DFT results

Random substitution of tungsten by ruthenium in tungsten (Im-3m) (12.0 per 100 lattice sites, atoms at rest, averaged over directions) was studied in LDA + Kubo-Greenwood on PBEsol geometries, where its ρ0 equals 31.5 μΩ·cm and its specific residual resistivity of the defects ρ0/c equals 2.6 μΩ cm per % of sites.